According to HSE06+SOC, electron carriers in TeO2 in P-1, No. 2 has a S (600 K, doping 1e+18 cm⁻³) of -665 μV/K, a S (600 K, doping 1e+19 cm⁻³) of -467 μV/K, a S (600 K, doping 1e+20 cm⁻³) of -277 μV/K and a S (600 K, doping 1e+21 cm⁻³) of -116 μV/K.

At the HSE06+SOC level, holes in the valence band of ZnCo2Se4 in Fd-3m, No. 227 shows a S (600 K, doping 1e+18 cm⁻³) of 606 μV/K, a S (600 K, doping 1e+19 cm⁻³) of 410 μV/K, a S (600 K, doping 1e+20 cm⁻³) of 217 μV/K and a S (600 K, doping 1e+21 cm⁻³) of 66 μV/K.

At the HSE06+SOC level, electrons in YbMgNiH4 in P213 shows a S (600 K, doping 1e+18 cm⁻³) of -760 μV/K, a S (600 K, doping 1e+19 cm⁻³) of -561 μV/K, a S (600 K, doping 1e+20 cm⁻³) of -364 μV/K and a S (600 K, doping 1e+21 cm⁻³) of -170 μV/K.

According to r2SCAN+SOC, electron carriers in Ba2InGaS5 in Cmc2_1, No. 36 has a S (600 K, doping 1e+18 cm⁻³) of -587 μV/K, a S (600 K, doping 1e+19 cm⁻³) of -389 μV/K, a S (600 K, doping 1e+20 cm⁻³) of -194 μV/K and a S (600 K, doping 1e+21 cm⁻³) of -45 μV/K.